PET-OMAD-S (machine-learned potential) run on MgMoN2 (P63/mmc) finished: Voigt–Reuss–Hill shear modulus = 197.8 GPa, Hill-averaged Young's modulus = 470.1 GPa, elastic constant C11 = 546.6 GPa, elastic constant C12 = 148.5 GPa, elastic constant C13 = 84.42 GPa, elastic constant C33 = 537.2 GPa
HSE06+D3 run on CaMgSbI (R-3m) finished: unit cell dimension a = 4.606 Å, c-axis lattice parameter = 43.86 Å, mass density = 3.871 g/cm^3, average nearest-neighbor distance = 2.988 Å
HISS run on rhombohedral Ga3PtTa2 (#166), in the unit cell of Ta2PtCu3 finished: density of electronic states g(E) within roughly 0.2 eV on either side of the Fermi level = 0.256 states/eV per atom
HSE12 run on LaCuS2 (R-3m) finished: computed direct band gap = 4.039 eV